## Ti substituted for W at the (211) twin boundary of C11b-type WSi2, most stable site, one solute atom per 0.85 nm²
r2SCAN meta-GGA results
shortest Ti-Si distance from the solute: 2.45 Å
shortest Ti-W distance from the solute: 3.30 Å
Bader charge of the Ti solute: 1.21 e
Voronoi volume of the Ti solute: 14.2 Å³